Computed values

HSE06 on r2SCAN geometries predicts that a Ga atom (bonded to 4 O; 3.47 Å from the defect) at an O vacancy holding two H (charge +2; as one H on metal and a hydroxyl; the missing O was bonded to 2 In and 2 Zn; nearest metals Zn at 1.7 Å, Zn at 1.9 Å, In at 2.9 Å, In at 3.4 Å and Ga at 3.5 Å) in amorphous InGaZnO4 (cooled at 270 K/ps) (remark: such values missed their lab check; a learned potential made the glass; includes a lasting rearrangement of the glass) has a ⁷¹Ga quadrupolar coupling constant C_Q of -7.7 MHz.